{"compound": "BN", "space_group": "F-43m", "system": "O on N's site next to a vacancy of B, charge 0, spin 1, about C3v symmetry", "method": "r²SCAN on HSE06 geometries", "sum of B atomic spin populations [electrons]": -0.05, "sum of N atomic spin populations [electrons]": 2.05, "sum of O atomic spin populations [electrons]": 0.00}